{"compound": "RbNa₂InF₆", "space_group": "R3", "method": "r2SCAN", "conduction-band effective mass [m_e]": 0.63}
{"compound": "Ca₃Ga₂Ge₃", "space_group": "Cmcm", "method": "r2SCAN", "imaginary part of the interband dielectric function at 3 eV": 17, "imaginary part of the interband dielectric function at 5 eV": 7.2}
{"compound": "Ca₃In₂P₄", "space_group": "C2/c", "method": "r2SCAN", "avg. Bader vol. (Ca) [Å3]": 14.8, "avg. Bader vol. (In) [Å3]": 20.5, "avg. Bader vol. (P) [Å3]": 35.2}
{"compound": "ScZnIn2", "space_group": "Cmcm", "method": "r2SCAN", "bare conduction-electron plasma energy Ep [eV]": 4.51, "lowest bare plasma energy over all polarisations [eV]": 4.44, "ħω of the lowest plasmon [eV]": 12.49, "plasmonic quality factor −ε1/ε2 at 633 nm": 0.27, "solar absorptance of an opaque sample [%]": 36, "luminous transmittance of a 10 nm thick film [%]": 17}
{"compound": "MgScHf₂N₄", "space_group": "Imma", "method": "r2SCAN", "real part of the relative permittivity at 633 nm": 0.56, "absorptive part ε2 of the complex permittivity for 633 nm light": 0.68}
{"compound": "Y₆AsP₂S₃", "space_group": "C2/m", "method": "r2SCAN", "modulus of rigidity [GPa]": 61.2, "elastic modulus [GPa]": 150, "Poisson's ratio ν": 0.23, "density ρ [g/cm3]": 4.74, "bulk modulus (K) [GPa]": 91.0, "universal anisotropy index A^U": 0.63}
{"compound": "Ba₂Pt₃AuSi₄", "space_group": "P4̄m2", "method": "r2SCAN", "average Ba Bader charge [e]": 1.27, "average Pt Bader charge [e]": -1.33, "average Au Bader charge [e]": -0.80, "average Si Bader charge [e]": 0.56}
{"compound": "Li2Y2Ge3", "space_group": "Cmcm", "method": "r2SCAN", "imaginary part of the interband dielectric function at 3 eV": 15, "imaginary part of the interband dielectric function at 5 eV": 9.4}
{"compound": "V₂NiPd₃", "space_group": "Pmm2", "method": "r2SCAN", "average V Bader charge [e]": 1.11, "average Ni Bader charge [e]": -0.31, "average Pd Bader charge [e]": -0.64}
{"compound": "CaPdZn", "space_group": "C2/m", "method": "r2SCAN", "enthalpy of formation [eV atom⁻¹]": -0.60}
{"compound": "Y₂IrSi₂", "space_group": "C2/m", "method": "r2SCAN", "maximum ρλ over the transport axes [×10⁻¹⁶ Ω m²]": 46.7, "charge-current spin polarization Pj [%]": 35}
{"compound": "Ca₂NiFeO₆", "space_group": "C2/m", "method": "r2SCAN+U", "calcium electric field gradient (Vzz) [×10²¹ V/m²]": -2.00, "ηQ(Ca)": 0.45, "magnitude of e²qQ/h at the Ca site [MHz]": 1.97, "Ca NQR frequency ν_NQR (highest line) [MHz]": 0.413, "nickel electric field gradient (Vzz) [×10²¹ V/m²]": -0.41, "ηQ(Ni)": 0.36}
{"compound": "TiTa₅Nb₂", "space_group": "I4/mmm", "method": "r2SCAN", "minimum Ta–Nb interatomic distance [Å]": 2.85, "first-neighbor distance r(Ta–Ta) [Å]": 2.85, "minimum Ti–Ta interatomic distance [Å]": 2.85}
{"compound": "La₆Mg₅In", "space_group": "Cmmm", "method": "r2SCAN", "elastic constant C44 [GPa]": 36.5, "elastic constant C55 [GPa]": 36.5, "elastic constant C66 [GPa]": 8.6}
{"compound": "V₄Ru₅Ge", "space_group": "P4/mmm", "method": "r2SCAN", "minimum Ru–Ge interatomic distance [Å]": 2.58, "minimum V–Ru interatomic distance [Å]": 2.58}
{"compound": "EuMgCdP₂", "space_group": "P3m1", "method": "r2SCAN", "total magnetic moment per atom [μ_B/atom]": 1.40}
{"compound": "Ti3Co4Zn", "space_group": "R-3m", "method": "r2SCAN", "remark": "metallic, and in good metals electrons carry most of the heat", "Pugh's ductility index (B/G)": 1.80, "P-wave velocity VP [km/s]": 6.32, "S-wave velocity VS [km/s]": 3.57, "mean acoustic wave velocity [km/s]": 3.97, "Debye temp. [K]": 507, "κ_min [W/m·K]": 1.4}
{"compound": "Mg₃Au₁₂In", "space_group": "P4/mmm", "method": "r2SCAN", "λ at the reflectance dip [nm]": 490, "reflectivity at the bottom of the spectral dip [%]": 55}
{"compound": "Ba₂AuSi", "space_group": "Cmcm", "method": "r2SCAN", "maximum ρλ over the transport axes [×10⁻¹⁶ Ω m²]": 323}
{"compound": "Rb₂NaTlCl₆", "space_group": "P2₁/c", "method": "r2SCAN+rVV10", "average Rb Bader charge [e]": 0.88, "average Na Bader charge [e]": 0.88, "average Tl Bader charge [e]": 1.42, "average Cl Bader charge [e]": -0.68}
{"compound": "Pd₇CuP₂", "space_group": "I4/mmm", "method": "r2SCAN", "volume [Å^3/atom]": 14.8}
{"compound": "NiPd₃Sb₂", "space_group": "Cmc2₁", "method": "r2SCAN", "nickel electric field gradient (Vzz) [×10²¹ V/m²]": -3.33, "ηQ(Ni)": 0.86, "magnitude of e²qQ/h at the Ni site [MHz]": 13.0, "Ni NQR frequency ν_NQR (highest line) [MHz]": 7.29}
{"compound": "NbMoGaC", "space_group": "P6₃mc", "method": "r2SCAN", "maximum ρλ over the transport axes [×10⁻¹⁶ Ω m²]": 24.8}
{"compound": "K3InPu2S6", "space_group": "C2/m", "method": "r2SCAN+rVV10 shifted to the HSE06 gap", "calculated absorption onset energy minus bandgap [eV]": 0.01, "lowest photon energy with direct absorption coefficient α_dir ≥ 10 μm⁻¹ [eV]": 2.48, "α_dir(589 nm) [per μm]": 0.00, "photovoltaic efficiency limit of a 0.5 μm film from direct optical transitions [%]": 16.8}
{"compound": "Be₂(BO₃)I", "space_group": "R3̄c", "method": "r2SCAN", "modulus of rigidity [GPa]": 37.4, "elastic modulus [GPa]": 97.9, "Poisson's ratio ν": 0.31, "density ρ [g/cm3]": 3.31, "bulk modulus (K) [GPa]": 78.0, "universal anisotropy index A^U": 9.3}
{"compound": "CaCuF5", "space_group": "C2/c", "method": "r2SCAN", "avg. Bader vol. (Ca) [Å3]": 11.6, "avg. Bader vol. (Cu) [Å3]": 7.0, "avg. Bader vol. (F) [Å3]": 15.4}
{"compound": "Cs4Rb2BiAs", "space_group": "P-6m2", "method": "r2SCAN+rVV10", "avg. Bader vol. (Cs) [Å3]": 45.3, "avg. Bader vol. (Rb) [Å3]": 34.9, "avg. Bader vol. (Bi) [Å3]": 73.2, "avg. Bader vol. (As) [Å3]": 63.4}
{"compound": "C₂₀H₁₅AuN₂Sn", "space_group": "C2/c", "method": "r2SCAN+rVV10", "elastic constant C46 [GPa]": 0.8}
{"compound": "GdNiAl₄", "space_group": "Cmcm", "method": "r2SCAN", "elastic constant C44 [GPa]": 56.0, "elastic constant C55 [GPa]": 88.1, "elastic constant C66 [GPa]": 73.0}
{"compound": "HoHSe", "space_group": "P-6m2", "method": "r2SCAN", "enthalpy of formation [eV atom⁻¹]": -1.67}
{"compound": "FeCoPt", "space_group": "P6₃/mmc", "method": "r2SCAN", "magnetisation μ0M [T]": 1.56, "spin polarisation at the Fermi level [%]": 3}
{"compound": "GeAsP", "space_group": "P1", "method": "r2SCAN with spin–orbit coupling", "spin splitting ΔEVB [meV]": 21, "conduction-electron spin splitting [meV]": 16}